crystal	space group	system	method	theoretical band gap [eV]
gallium aluminum antimonide GaAlSb2	P-4m2	-	HSE	1.10
cesium silver uranium bromide Cs2AgUBr6	I4/m	-	HSE	2.58
Cd2HfO4	P4122	-	r²SCAN	2.26
GdCu11(PO4)4	Pm	-	HSE	0.13
calcium gadolinium lutetium oxide CaGdLuO4	Imma	-	HSE	5.31
Al4Ge3O12	P21212	start: r²SCAN	GW (G₀W₀@r2SCAN)	6.51
zirconium chloride ZrCl2	P63/mmc	-	HSE	1.37
nickel gallium silicide Ni4GaSi7	P-43m	-	r²SCAN	0.00